DFT results

With r2SCAN meta-GGA, we obtain for Ca3Zn3In (C2/m, monoclinic) a bandwidth of hyperbolic dispersion of 0.00 eV and an interband ε2 averaged over 800–2500 nm of 40.